Simulation summary

Within LDA, Bi_Ge (next to 3 Si and 1 Sn) in CGe2Si2Sn [P3m1] (sublattice concentration 1/8) is found to have a substitution energy of 1.76 eV.
Sn_In in indium monosulfide [Pnnm] (sublattice concentration 1/16) was studied in PBEsol (remark: doubtful: it relaxed to a cell whose proportions differ from the given one's by over 8%), where its substitution energy equals 0.54 eV.
B_Ge (site 1 of 2) in Ge3N8Si3 [C2] (sublattice concentration 1/6) was studied in SCAN (remark: doubtful: it includes the strain energy of another functional's geometry), where its substitution energy equals -0.16 eV.
Al_Ge in GeO4Sn [Cmmm] (sublattice concentration 1/4) was studied in PET-OMat-S (machine-learned potential), where its substitution energy equals -1.80 eV.
B_C in C2Nb4PS [P-6m2] (+2.4% (0001) epitaxial strain, dopant fraction 1/8) was studied in MACE-MPA-0 (machine-learned potential), where its substitution energy equals -0.50 eV.
Ta_W (next to 4 Se, 2 Te and 2 W) in MoSe4Te4W3 [Pm] (sublattice concentration 1/6) was studied in rVV10, where its substitution energy equals -0.79 eV.
Si_Al (site 3 of 5) in Al5InN6 [P3m1] (sublattice concentration 1/20) was studied in PBE (remark: doubtful: it includes the strain energy of another functional's geometry), where its substitution energy equals 1.89 eV.
Sb_Pb in 2H-lead iodide [P-3m1] (-0.75% (0001) epitaxial strain, dopant fraction 1/9) was studied in PBE+D3(BJ), where its substitution energy equals 2.29 eV.